1. AgAu7 (Fm-3m, cubic): HSE12 density of states within about 0.2 eV of the Fermi level 0.251 states/eV per atom
2. MnMo7 (P4/mmm): SCAN net magnetic moment 0.3 μB per atom
3. GaCuMg4 (I422, tetragonal): DFT-PBEsol density of states within about 0.2 eV of the Fermi level 0.376 states/eV per atom
4. CdH12TeO9 (R3, rhombohedral), under an applied pressure of 3 GPa: DSH calculated band gap 7.8 eV
5. Bi2Li4Ba (R-3m, rhombohedral): DFT-PBEsol hole mass (harmonic mean over directions) 0.197 m_e
6. V3Ir3Ge2Si (P-62m): r²SCAN-L net magnetic moment 0.6 μB per atom
7. Mn2Cr (Fd-3m, cubic), lattice parameters set to WMn2 values: DFT (LDA) net magnetic moment 0.0 μB per atom
8. Ga3PdY4 (Imm2, orthorhombic): SevenNet-l3i5 (machine-learned potential) (remark: without LO-TO splitting) highest zone-center phonon frequency 182 cm⁻¹
9. NpOSe (P4/nmm), +2.4% uniaxial strain along [100], other dimensions held: DFT-PBEsol largest spin moment on one atom 3.199 μB, energy relative to the unstrained cell 5.788 meV/atom, uniaxial stress, positive in tension 4.866 GPa
10. AlFe3SiGe (P4mm, tetragonal): DFT-r2SCAN density 7.427 g/cm³, mean distance to the nearest neighbour 2.393 Å
11. spinel CdGa2O4 (Fd-3m), at 4 GPa: G0W0+BSE refractive index at 589 nm with excitons 2.131
12. SnLi2Br6 (P-31m, trigonal): HSE06+D3(BJ) (remark: doubtful: it includes the strain energy of another functional's geometry) formation energy -1.4 eV per atom
13. C12H10Cl2ZnN2O4 (P-1), on the lattice of C12H10Cl2HgN2O4: vdW-DF-cx mean electron effective mass 5.21 electron masses
14. SnGeO3 (R-3, rhombohedral), under uniaxial strain of +1% in the [11-20] direction: r²SCAN+rVV10 mean transverse strain -0.303 %
15. W2TaS6 (Cm, monoclinic), under uniaxial strain of -1.6% in the [010] direction: rev-vdW-DF2 volume 18 Å³ per atom
16. MnIr2Zn (Fm-3m): DFT-r2SCAN (remark: not the ground state) formation energy -0.3 eV per atom